Computed values

WC (space group P-6m2), WC-type, uniaxial compression along [0001], other stress components relaxed | GGA-PBEsol (remark: not checked against measurements) | first-peak true compressive stress of the perfect crystal: 233.2 GPa | compressive ε_eng at σ_peak: 18 %